First-principles data

| compound | space group | measured | functional | shear modulus of elasticity [GPa] | Young's modulus (Y) [GPa] |
|---|---|---|---|---|---|
| Hf4 In1 N2 | Cmcm, #63 | - | r²SCAN | 95 | 242 |
| pentatungsten trisilicide | I4/mcm, #140 | - | r²SCAN | 107 | 284 |
| Bi3 In4 Pb1 | I4/mcm, #140 | - | r2SCAN+rVV10 | 12 | 32 |
| 4H hexagonal perovskite barium rhodate | - | - | r²SCAN | 54 | 140 |
| Hf7N8 | Fm-3m | - | r²SCAN | 180 | 436 |
| Fe1 Ge8 Sn23 Te32 | Cm, #8 | - | r2SCAN+rVV10 | 22 | 56 |
| Al1 Cu1 P2 S6 | R3, #146 | - | r2SCAN+D4 | 22 | 55 |
| Al1 O8 Sr4 Ta1 | Cmmm, #65 | - | r²SCAN | 80 | 202 |
| CuIn2PS2 | I-4m2 | - | r2SCAN+rVV10 | 28 | 75 |
| Sb3 Se1 Zr5 | P6_3/mcm, #193 | - | PBEsol | 57 | 149 |
| Ge1 Rb2 Te4 Zn1 | I-42m, #121 | - | r2SCAN+rVV10 | 13 | 33 |
| Ni7 O8 | Fm-3m, #225 | - | r2SCAN+U+rVV10 | 101 | 258 |
| GaAl2P3 | Cc | - | r2SCAN+rVV10 | 53 | 133 |
| NdFe4B4 | P42/n | - | r²SCAN | 112 | 272 |
| Rb2LiPO4 | Cmc21 | - | r2SCAN+rVV10 | 17 | 45 |
| Mo8 Ta1 | I4/mmm, #139 | - | r²SCAN | 124 | 322 |
| Fe3 Pt7 | P4/mmm, #123 | - | r²SCAN | 93 | 247 |
| Cr | Pm-3n | Cr (Im-3m): shear modulus 115 GPa (293 K, isotropic aggregate); Cr (bcc, Im-3m): Young's modulus 290 GPa | r²SCAN | 124 | 323 |
| Ag1 Ca2 Cu1 | Amm2, #38 | - | r²SCAN | 18 | 47 |
| Cu1 Ta2 Te4 | P2_1/m, #11 | - | PBEsol | 39 | 99 |
| Al3 Cr2 O12 Y3 | Ia-3d, #230 | - | r²SCAN | 99 | 253 |
| TaNb6In | Pm-3 | - | r²SCAN | 70 | 185 |
| Cr3Ni12Zn | P4/mmm | - | r²SCAN | 99 | 252 |
| Ba9 Nb10 O30 | P-1, #2 | - | r²SCAN | 104 | 263 |